DFT results

formula & symmetry & case & functional & remark & ⁹¹Zr Fermi contact term A_iso [MHz] \\
\hline
monoclinic ZrO2 & - & F-Y pair (F_O–Y_Zr), charge +1, spin 1/2, on the O site with 3 Zr at a mean 2.09 Å, about C1 symmetry, nucleus: Zr with 7 O at 2.06 to 2.27 Å, 4.3 Å from the atom with the most spin & r²SCAN on HSE06 geometries & the isotropic part is numerically unsure by about 3 MHz; the isotropic part lacks core polarization; in a test radical the isotropic part was over 25% off the all-electron value & -1.55 \\
ordered Hf0.5Zr0.5O2 & Pc, #7 & La substituting for Hf, polar orthorhombic phase, Hf and Zr in alternate (001) planes, charge +2, spin 3/2, about C1 symmetry, nucleus: Zr with 7 O at 2.03 to 2.28 Å, 8.26 Å from the atom with the most spin & HSE06 & a lower, rearranged state exists; the defect's images may have set the spin's place; the isotropic part is numerically unsure by about 3 MHz; the isotropic part lacks core polarization & -4.83 \\
zircon (ZrSiO4) & - & P-vacancy pair (P_Si–V_Si), charge 0, spin 1/2, about Cs symmetry, nucleus: Zr with 8 O at 2.11 to 2.26 Å, 2.15 Å from the atom with the most spin & r²SCAN on HSE06 geometries & the isotropic part is numerically unsure by about 3 MHz; the isotropic part lacks core polarization; in a test radical the isotropic part was over 25% off the all-electron value & 4.62 \\